DFT results

Within r2SCAN+rVV10, InGaS3 (space group Cmc21) is found to have a theoretical layer band gap of 2.65 eV and a theoretical layer least direct gap of 2.68 eV.
Within r2SCAN meta-GGA, Nb/Si site exchange in Mn5Si3-type pentaniobium trisilicide (charge: 0) (remark: ends as another defect, in which an exchanged atom lies far from the site that it was given) is found to have an energy to exchange two nearby atoms of 3.53 eV.